Calculated properties

At the rev-vdW-DF2 level, the loss of one H atom from adsorbed CHC to the Ru(0001) surface, leaving C2* and H*, at a CN precoverage of 3.9 per nm² (slab area 1.02 × 10⁻¹⁴ cm² per cell) shows a C-H distance in the transition state (breaking bond) of 1.61 Å, a magnitude of the transition state's imaginary frequency (rigid slab) of 947 cm-1, a net Bader charge on the adsorbate in the transition state of -0.78 e and a zero-point correction to the forward barrier of -0.16 eV.